Calculated properties

According to HSE06, NaAg₂AlF₆ (R3̄, no. 148) (remark: doubtful) has an orientationally averaged effective hole mass (harmonic average) of 5.049 m_e.

At the LDA level, HfPb2GeO8 (Cmm2) (remark: doubtful: the gap is so narrow that the bands may be inverted) shows an orientationally averaged effective hole mass (harmonic average) of 1.746 m_e.

According to r²SCAN, NaIrS₂ (P3̄m1, no. 164) has an orientationally averaged effective hole mass (harmonic average) of 0.914 m_e.

According to r²SCAN+D3(BJ), Mg₂SnGeO₆ (R3, no. 146) has an orientationally averaged effective hole mass (harmonic average) of 1.875 m_e.

At the r²SCAN-L level, GaAl3P3Sb (Cm) shows an orientationally averaged effective hole mass (harmonic average) of 0.350 m_e.

According to AM05, Rb₂SiH₆ (Fm3̄m, no. 225) has an orientationally averaged effective hole mass (harmonic average) of 1.299 m_e, a Voigt–Reuss–Hill shear modulus of 10.33 GPa, a Young's modulus (Voigt–Reuss–Hill average) of 25.71 GPa, an elastic modulus C11 of 30.83 GPa and an elastic modulus C12 of 9.75 GPa.

At the TASK level, Ba2Sb2S5 (P21/c) shows an orientationally averaged effective hole mass (harmonic average) of 0.883 m_e.

According to r²SCAN, Sr2LaNbO6 (C2/m) has an orientationally averaged effective hole mass (harmonic average) of 3.110 m_e.

At the TASK level, KTlInNbTe₄ (I222, no. 23) (remark: doubtful) shows an orientationally averaged effective hole mass (harmonic average) of 0.515 m_e.

According to PBEsol, Sr₂CdPbTe₄ (P2/m, no. 10) (remark: doubtful) has an orientationally averaged effective hole mass (harmonic average) of 0.698 m_e.

At the HSE06 level, Hf₄Ir₄Bi₃Sb (P4̄3m, no. 215) shows an orientationally averaged effective hole mass (harmonic average) of 0.161 m_e and a mixing energy relative to HfIrSb and HfIrBi in the F4̄3m structure of 1.260 meV per atom.

According to SG4, Cd₇ZnTe₈ (P3m1, no. 156) has an orientationally averaged effective hole mass (harmonic average) of 0.185 m_e.

At the LDA level, BaTiN₂ (P4/nmm, no. 129) shows an orientationally averaged effective hole mass (harmonic average) of 0.720 m_e.

According to PBEsol, Sr₂SeH₂ (I4/mmm, no. 139) has an orientationally averaged effective hole mass (harmonic average) of 0.891 m_e, a Voigt–Reuss–Hill shear modulus of 24.18 GPa, a Young's modulus (Voigt–Reuss–Hill average) of 61.32 GPa, an elastic modulus C11 of 104.1 GPa and an elastic modulus C12 of 12.52 GPa.

According to SCAN+rVV10, LaY₂LuO₆ (P3m1, no. 156) has an orientationally averaged effective hole mass (harmonic average) of 1.353 m_e.

According to r²SCAN+D3(BJ), LiAgGa₂Te₄ (I4̄, no. 82) has an orientationally averaged effective hole mass (harmonic average) of 0.308 m_e.

At the r²SCAN level, Na₂YAgBr₆ (R3, no. 146) (remark: doubtful) shows an orientationally averaged effective hole mass (harmonic average) of 3.597 m_e.

According to LDA, CsGeSbI₆ (P312, no. 149) (remark: doubtful: it relaxed to a cell whose proportions differ from the given one's by over 8%) has an orientationally averaged effective hole mass (harmonic average) of 1.444 m_e, a Voigt–Reuss–Hill shear modulus of 3.89 GPa, a Young's modulus (Voigt–Reuss–Hill average) of 10.64 GPa, an elastic modulus C11 of 25.90 GPa and an elastic modulus C12 of 17.84 GPa.

According to LDA, NaLiCd₃O₄ (Cm, no. 8) (remark: doubtful) has an orientationally averaged effective hole mass (harmonic average) of 0.581 m_e.

According to optB88-vdW, TiSn₃S₃Se₅ (P3m1, no. 156) has an orientationally averaged effective hole mass (harmonic average) of 0.909 m_e.

At the PBEsol+D3 level, AlInGa4P2As4 (C222) shows an orientationally averaged effective hole mass (harmonic average) of 0.163 m_e.

At the PBEsol level, GaAl₂B₂As₅ (R3m, no. 160) shows an orientationally averaged effective hole mass (harmonic average) of 0.170 m_e.

According to r²SCAN, MgGa2SnAs4 (I-42m) has an orientationally averaged effective hole mass (harmonic average) of 0.148 m_e.

According to PBEsol, InScGaY₂N₅ (Cm, no. 8) has an orientationally averaged effective hole mass (harmonic average) of 3.554 m_e, a Voigt–Reuss–Hill shear modulus of 35.55 GPa, a Young's modulus (Voigt–Reuss–Hill average) of 97.87 GPa, an isotropic Poisson ratio (VRH) of 0.377 and a speed of sound (longitudinal, polycrystalline) of 5.870 km s⁻¹.

At the r²SCAN level, InBAl₆N₈ (P3m1, no. 156) shows an orientationally averaged effective hole mass (harmonic average) of 0.796 m_e.

According to r²SCAN, SnCdS2 (P-3m1) has an orientationally averaged effective hole mass (harmonic average) of 0.505 m_e.

According to optB86b-vdW, MgCdF₄ (I4₁md, no. 109) (remark: doubtful) has an orientationally averaged effective hole mass (harmonic average) of 2.481 m_e.

According to r²SCAN, MgZn₃SeTe₂S (Pm, no. 6) has an orientationally averaged effective hole mass (harmonic average) of 0.315 m_e.

According to LDA, SrSc₂ZrO₆ (P3̄m1, no. 164) (remark: doubtful) has an orientationally averaged effective hole mass (harmonic average) of 1.928 m_e.

At the WC level, Ba2AsTaO6 (Fm-3m) shows an orientationally averaged effective hole mass (harmonic average) of 0.332 m_e.

At the optB88-vdW+U level, CdZn₄S₄Se (R3m, no. 160) shows an orientationally averaged effective hole mass (harmonic average) of 0.424 m_e.

At the optB86b-vdW level, Mg₂AgInSe₄ (I4̄2m, no. 121) shows an orientationally averaged effective hole mass (harmonic average) of 0.346 m_e.